Computed values

[PBEsol ΔSCF on r2SCAN+rVV10 geometries] bare bixbyite In2O3(111), surface In atom (bonded to 6 O; 1.1 Å below the surface's top heavy atom; one of 3 alike) (remark: its calibration, in a metal, may not carry over): In 3d5/2 XPS binding energy on the vacuum scale with single-line experimental calibration = 449.15 eV
[HSE06 ΔSCF on r2SCAN+rVV10 geometries] low-cristobalite SiO2 (101) facet terminated by single silanols at 4.9/nm², In atom (in C2H6InO3; bonded to 2 C, and to O of the surface) of the adsorbed product of the step O-InMe2* + O3 → O-InMe(CH2-OOOH)* (earlier: InMe3 binds at O-H and loses Me as CH4), coverage 0.61 × 10¹⁴ cm⁻² (remark: its lab check passed, but had no case like this; its calibration, in a metal, may not carry over; the product may have lower forms): In 3d5/2 core-level binding energy (CLBE, from the surface's pre-adsorption vacuum level, aligned to one measured peak) = 450.82 eV
[PBEsol ΔSCF on r2SCAN+rVV10 geometries] bare InP(110), surface In atom (bonded to 3 P, and to F of the adsorbate; 0.3 Å below the adsorbate-free surface's top heavy atom) beside reacted F2 (split into F (on P) and F (on In)), coverage 0.68 per nm² (remark: its lab check passed, but had no case like this; its calibration, in a metal, may not carry over; other products may be lower): In 3d5/2 core-level binding energy (CLBE, from the surface's pre-adsorption vacuum level, aligned to one measured peak) = 448.93 eV
[HSE06 ΔSCF on r2SCAN+rVV10 geometries] amorphous InGaZnO4 with 6.9 OH groups/nm², In atom (in C5H8InO3; bonded to 3 O, and to 2 O of the surface) of the adsorbed product of the step O-In(acac)2* + H2O → O-In(OH)(acac)* + Hacac (earlier: In(acac)3 binds at O-H and loses acac as Hacac), coverage 0.86 × 10¹⁴ cm⁻² (remark: its lab check passed, but had no case like this; one small patch, and a learned potential made the glass; the surface is metastable, as it has a lower form; its calibration, in a metal, may not carry over; the product may have lower forms): In 3d5/2 core-level binding energy (CLBE, from the surface's pre-adsorption vacuum level, aligned to one measured peak) = 449.75 eV
[PBEsol ΔSCF on r2SCAN+rVV10 geometries] bare Cu(111) slab, In atom (bonded to 3 C, and to 3 Cu of the surface) of intact adsorbed InMe3, coverage 1.14 × 10¹⁴ cm⁻² (remark: its lab check passed, but had no case like this; its calibration, in a metal, may not carry over; at best metastable, as a reacted form is lower): binding energy Eb of the indium 3d5/2 level with respect to the Fermi energy after calibration to one experimental line = 443.07 eV
[HSE06 ΔSCF on r2SCAN+rVV10 geometries] amorphous Si3N4 with areal densities of 4.3 × 10¹⁴ NH2/cm² and 4.3 × 10¹⁴ NH/cm², In atom (in C2H6In; bonded to 2 C, and to 2 N of the surface) of reacted InMe3 (split into C2H6In (on N) and CH3 (on Si)), coverage 0.86 × 10¹⁴ cm⁻² (remark: its lab check passed, but had no case like this; one small patch, and a learned potential made the glass; the surface is metastable, as it has a lower form; its calibration, in a metal, may not carry over; other products may be lower): In 3d5/2 core-level binding energy (CLBE, from the surface's pre-adsorption vacuum level, aligned to one measured peak) = 449.07 eV
[HSE06 ΔSCF on r2SCAN+rVV10 geometries] Al2O3 (amorphous, 7.2 surface F per nm²), In atom (in C2H6In; bonded to 2 C, and to 2 F of the surface) of reacted InMe3 (split into C2H6In (on F) and CH3 (on Al)), coverage 0.90 × 10¹⁴ cm⁻² (remark: its lab check passed, but had no case like this; one small patch, and a learned potential made the glass; the surface is metastable, as it has a lower form; its calibration, in a metal, may not carry over; other products may be lower): In 3d5/2 core-level binding energy (CLBE, from the surface's pre-adsorption vacuum level, aligned to one measured peak) = 452.45 eV
[RPBE ΔSCF on r2SCAN+rVV10 geometries] bare Ru(0001) slab, In atom (in CH3In; bonded to C, and to 3 Ru of the surface) of reacted InMe3 (split into CH3In (on Ru) and 2 × CH3 (on Ru)), coverage 0.99 × 10¹⁴ cm⁻² (remark: its lab check passed, but had no case like this; its calibration, in a metal, may not carry over; other products may be lower): binding energy Eb of the indium 3d5/2 level with respect to the Fermi energy after calibration to one experimental line = 443.74 eV
[PBEsol ΔSCF on r2SCAN+rVV10 geometries] H-terminated Si(100)-(2×1) (one H per dimer atom), In atom (in Cl3In; bonded to 3 Cl, and to Si of the surface) of reacted InCl3 (inserted into a surface Si-Si bond), coverage 0.85 × 10¹⁴ cm⁻² (remark: its lab check passed, but had no case like this; its calibration, in a metal, may not carry over; other products may be lower): In 3d5/2 core-level binding energy (CLBE, from the surface's pre-adsorption vacuum level, aligned to one measured peak) = 449.48 eV